Calculated properties

We ran PBEsol+D3(BJ) on the (110) surface of La8AuZn2 [C2/m] (10.0 Å film) (remark: doubtful: it includes the strain energy of another functional's geometry) and found that its surface energy is 1.35 J/m².
When Zr20AlSn11 [Amm2] is calculated with DFT-r2SCAN, the lattice constant a is 11.60 Å, the lattice constant b is 14.70 Å and the lattice constant c is 8.502 Å.
When Ca5Au4In intermetallic [P4/mmm, tetragonal] is calculated with PET-OMAD-S (machine-learned potential), the volume is 23.6 Å³ per atom.
We ran DFT-PBEsol on P substituting for Se in YAgOSe [R-3m] (1 in 8) (remark: doubtful: the moment doesn't fit the electron count, so bands are partly filled on this k-mesh) and found that its calculated widest gap near the Fermi level is 0.343 eV and its calculated gap between filled and empty levels is 0.000 eV.
When the Sn2GeSi(010) surface [P21/m, monoclinic] (6.4-Å-thick slab passivated with hydrogen) is calculated with DFT-PBEsol, the calculated band gap is 1.18 eV.
When Si_{Ge} (site 3 of 3) in Ca2NbPt3Ge4 (calcium niobium platinum germanide) [C222, orthorhombic] (1 in every 12 substituted) is calculated with DFT-PBEsol, the substitution energy is -0.26 eV.
We ran GAM on the AlGa2B2As5(11-20) surface [R3m, rhombohedral] (7.5 Å slab) (remark: doubtful: it includes the strain energy of another functional's geometry) and found that its surface energy is 0.27 J/m².
When Ba substituting for La in La2Pt4Ga3Al [P-4m2] (1 in 8) is calculated with DFT-r2SCAN, the substitution energy is 1.28 eV.
We ran DFT-r2SCAN on Ca4Zn3Cu3Al2 intermetallic [Pm, monoclinic] and found that its mean distance from Zn to its 12 nearest neighbours is 2.957 Å and its mean distance from Cu to its 12 nearest neighbours is 2.949 Å.
We ran DFT-r2SCAN on Vac_{Cd}^× in a sheet of cadmium(II) chloride (CdCl2) (supercell size: 36 atoms) and found that its net spin moment of the cell is 2 μB and its largest spin moment on one atom is 0.209 μB.
We ran BEEF-vdW on Ag7Al intermetallic [Fm-3m, cubic] (remark: doubtful) and found that its density of states within about 0.4 eV of the Fermi level is 0.246 states/eV per atom.
When SrMg4Pd2 intermetallic [P42/mnm, tetragonal] is calculated with optPBE-vdW, the density of states within about 0.4 eV of the Fermi level is 0.428 states/eV per atom.
When Ti2Pt12ZnGa [I4/mmm] is calculated with SevenNet-l3i5 (machine-learned potential), the shear modulus (Hill average) is 61.33 GPa, the Young's modulus (Hill average) is 168.0 GPa, the highest zone-centre vibration of the computed cell is 230.7 cm⁻¹, the energy of mixing from TiPt6Ga and TiPt6Zn in the P4/mmm structure is -2.531 meV/atom, the Poisson's ratio (Hill average) is 0.370 and the longitudinal speed of sound in a polycrystal is 4.131 km/s.
When a sheet of GeP is calculated with HSEsol, the calculated widest gap near the Fermi level is 1.921 eV and the calculated gap between filled and empty levels is 1.921 eV.
We ran DFT-PBEsol on the (101) facet of LaSc5Zn4 intermetallic [P4/mmm, tetragonal] (6.5 Å slab) and found that its work function is 3.48 eV.
We ran DFT-HSE06 on Pb4SnSe2Te3 [Cm] and found that its calculated band gap is 0.85 eV.